Formula, Symmetry, Theory, DOS near E_F (about ±0.2 eV) [states/eV per atom]
Rh2Sn3Pb, Fmm2, r2SCAN+SOC, 0.394